Calculated properties

Q: What does r2SCAN+U give for monoclinic K₃CeAc₂O₆ (C2/m)?
A: The μ_Ce is 0.93 μ_B.